DFT results

Calculations on Sn2S3Se [P-1] (-0.8% biaxial strain in the (100) plane) with HSE06+D3(BJ) yield a computed minimum direct energy gap of 1.588 eV, a ΔE vs. the undeformed cell of 1.498 meV/atom and a mean in-plane stress (negative in compression) of -1.337 GPa. With AK13, we obtain for rhombohedral LiFeF6 [R-3, #148] (lattice fixed to that of LiOsF6) a largest atomic spin magnetic moment of 2.441 μB. With PET-OMat-S (machine-learned potential), we obtain for trigonal YAu2As2 [P-3m1, #164] a lowest optical-branch frequency at the BZ center (negative for an imaginary mode) of 46.31 cm^-1. With HSE06, we obtain for orthorhombic LaAuZn2Ge [Imm2, #44] a computed energy gap of 0.0 eV. Calculations on BaCdTiSe4 [P4/nbm] with PBEsol yield a compression modulus of 28 GPa. With HSE06, we obtain for Co9Ni2Ir [P-62m] (remark: doubtful: the run may have ended in a false, metastable or unconverged electronic or spin state) an atomic volume of 11 Å³ per atom. With HSE06, we obtain for tetragonal Rb2TaSBr5 [I4mm, #107] a computed minimum direct energy gap of 2.795 eV. With B3PW91, we obtain for orthorhombic Y3Sc2GaN6 [Cmmm, #65] (lattice fixed to that of Y3Sc2InN6) a computed energy gap of 1.6 eV. With WC, we obtain for La3Ga2 [I4/mmm] (+1.5% biaxial strain in the (001) plane) an electronic DOS in a window of about ±0.2 eV centered on the Fermi energy of 1.148 states/eV per atom, a ΔE vs. the undeformed cell of 2.244 meV/atom and a mean in-plane stress (negative in compression) of 0.603 GPa. Calculations on triclinic AgAl5 [P-1, #2] with EAM (force field) yield a compression modulus of 91 GPa. Calculations on Y2Ru2Ga [Immm] with r²SCAN yield an electronic DOS in a window of about ±0.2 eV centered on the Fermi energy of 0.714 states/eV per atom. With r²SCAN+SOC, we obtain for monoclinic TaTiMo10 [C2/m, #12] an electronic DOS in a window of about ±0.4 eV centered on the Fermi energy of 0.475 states/eV per atom and a ΔE_mix vs. Cmmm TiMo5 and Cmmm TaMo5 of -1.526 meV/atom.